Calculated properties

According to DFT (r2SCAN), MnNi2Cu (space group P4/mmm) has an imaginary part of the dielectric constant due to interband transitions at 3 eV of 13 and an imaginary part of the dielectric constant due to interband transitions at 5 eV of 7.6.
According to DFT (r2SCAN), ordered W0.8Mo0.2 (space group I4/m) has a real relative permittivity (n² − k²) at 633 nm of 6.3 and a dielectric loss factor ε″ at 633 nm wavelength of 27.
At the DFT (r2SCAN) level, SrCu3Al5 (space group Cmcm) shows a Fermi-level DOS projected onto Sr 4d orbitals (per eV per Sr atom) of 0.43, a Fermi-level DOS projected onto Cu 3d orbitals (per eV per Cu atom) of 0.073 and a Fermi-level DOS projected onto Al 3p orbitals (per eV per Al atom) of 0.30.
At the r²SCAN+rVV10 shifted to the HSE06 gap level, TiCl4 (space group P2_1/c) shows a photon energy at which the direct absorption coefficient reaches 1 μm⁻¹ of 4.66 eV, a theoretical absorption onset energy minus bandgap of 0.03 eV, a photon energy at which the direct absorption coefficient reaches 10 μm⁻¹ of 4.71 eV, an α_dir(589 nm) of 0.00 per μm and a maximum theoretical PV efficiency for a 0.5-micrometer-thick absorber (direct absorption only) of 0.0 %.
According to DFT (r2SCAN), HfGeAs (space group P4/nmm) has a density of electronic states at ε_F of 0.31 per eV per atom.
According to DFT (r2SCAN), IrCuS2 (space group P2_1/m) has a theoretical smallest same-k valence-to-conduction gap with SOC of 1.33 eV.
At the r²SCAN+rVV10 level, InSeCl (space group P2_1/c) shows an effective hole mass along a direction 2° from the a axis of 1.2 m₀, a hole effective mass at 2° from the c* axis of 7.9 m₀ and a hole effective mass along the b axis of 14 m₀.
At the r²SCAN shifted to the HSE06 gap level, HoKP4O12 (space group C2/c) shows a refractive index n_b at 589 nm of 1.61, an index of refraction at 7° to the a-axis for a wavelength of 589 nm of 1.61 and a principal refractive index at 589 nm (axis nearly normal to the ab plane) of 1.64.
According to DFT (r2SCAN), K2H2P2O6·2H2O (space group P2_1/c) has a theoretical bandgap of 5.89 eV.
At the DFT (r2SCAN) level, Zn3Mg9La (space group C2/m) shows a stiffness matrix element C11 of 94.0 GPa, a stiffness matrix element C12 of 23.5 GPa, a stiffness matrix element C13 of 21.3 GPa, a stiffness matrix element C22 of 94.9 GPa, a stiffness matrix element C23 of 27.1 GPa and a stiffness matrix element C33 of 99.6 GPa.
At the DFT (r2SCAN) level, Mo6NiSe8 (space group P1) shows a ρλ product along the least favorable axis of 404 ×10⁻¹⁶ Ω m².
At the r²SCAN+rVV10 level, PaLi2K2Se4 (space group C2/m) shows an electric field gradient (EFG) V_zz at potassium nuclei of -0.51 ×10²¹ V/m², an EFG asymmetry (K) of 0.24, an absolute value of the nuclear quadrupole coupling constant of potassium of 0.746 MHz, a position of the highest-frequency peak in the potassium NQR spectrum of 0.376 MHz, an electric field gradient (EFG) V_zz at lithium nuclei of -0.033 ×10²¹ V/m² and an EFG asymmetry (Li) of 0.86.